{"formula": "ordered W0.25Mo0.75Te2", "sg": "Pm", "xc": "PBE+D3(BJ)", "formation enthalpy [eV/atom]": -0.22}
{"formula": "rock-salt RbCl", "sg": "Fm-3m", "case": "(001) surface, 13.1 Å film", "xc": "HSE06@PBE", "theoretical lowest direct bandgap [eV]": 6.076, "lab value": "bulk RbCl (NaCl type, Fm-3m): band gap = 8.2 eV"}
{"formula": "B2 AlNi", "xc": "PBEsol", "DOS near E_F (about ±0.4 eV) [states/eV per atom]": 0.448}
{"formula": "Hf3CN2", "sg": "I4/mmm", "xc": "PET-OMAD-S (machine-learned potential)", "single-crystal elastic constant C44 [GPa]": 134.6, "Poisson's ratio (Hill)": 0.228, "polycrystalline longitudinal sound velocity [km s⁻¹]": 5.894, "polycrystalline transverse sound velocity [km s⁻¹]": 3.499, "θ_D from elastic constants [K]": 508.9}